Simulation summary

Calculations on the niobium zinc boride Nb₅ZnB₂ (space group I4/mcm, No. 140) with r²SCAN yield a Vzz(Zn) of 1.00 ×10²¹ V/m², an asymmetry parameter η of the Zn EFG tensor of 0.00, a Zn quadrupolar coupling magnitude of 2.94 MHz, a highest ν_NQR(Zn) of 0.882 MHz, a Vzz(B) of 0.48 ×10²¹ V/m² and an asymmetry parameter η of the B EFG tensor of 0.20. Calculations on Y4Zn (space group C2/m) with r²SCAN yield a Vzz(Zn) of 0.61 ×10²¹ V/m², an asymmetry parameter η of the Zn EFG tensor of 0.07, a Zn quadrupolar coupling magnitude of 1.79 MHz and a highest ν_NQR(Zn) of 0.535 MHz.